DFT (r2SCAN) gives a Te–H defect pair (Te_P–H_i) in zinc-blende GaP (charge state 0, C_3v symmetry) (remark: the cell may be too small) a bond length H-Ga (at the defect, 64-site cell, one k-point) of 1.621 Å and a net spin moment of 0 μB.